Computed values

Calculations on the recoil ejection of OSiCl3 from the surface of Cl-substituted α-quartz SiO₂(0001) (9.7 geminal silanols nm⁻² before, 9.7 nm⁻² OH → Cl) (21.11 eV center-of-mass recoil of OSiCl₃ along the outward normal, with its O atom 2.95 Å below the highest atom and 1 O-Si bond to the substrate, cell area 1.44 nm², T = 0 K, one trajectory) with r²SCAN molecular dynamics yield a rise of the OSiCl3 (at 100.59 fs) of 3.51 Å, a rise of the OSiCl3 (at 122.88 fs) of 4.01 Å and a rise of the OSiCl3 (at 145.61 fs) of 4.51 Å.